Calculated properties

1. orthorhombic Pb8MgAu (C222): MACE-MPA-0 (machine-learned potential) formation energy 0.02 eV per atom